1. V_O + H near the interface of o-Hf₀.₅Zr₀.₅O₂(100) on amorphous SiO₂, 0.3 Å beyond interface 2, inside orthorhombic Hf₀.₅Zr₀.₅O₂: TASK (remark: one site in one model; shallow levels aren't counted; the passivant doesn't stay bonded at the defect; a nearby site is lower; a lower state of another sort isn't counted; includes a wider rearrangement of the stack; its depth differs with its charge) stable charge q for EF at the VBM of orthorhombic Hf₀.₅Zr₀.₅O₂ 3 e, stable charge state with the Fermi level at the CBM of orthorhombic Hf₀.₅Zr₀.₅O₂ 1 e